Calculated properties

[rev-vdW-DF2] GeGa2Te4 (R-3m, #166), uniaxial [0001] strain of +3%, laterally clamped: mean NN distance = 2.819 angstrom, shortest bond length from Ga to its first coordination sphere = 2.742 angstrom, longest Ga bond length in the first coordination shell = 3.084 angstrom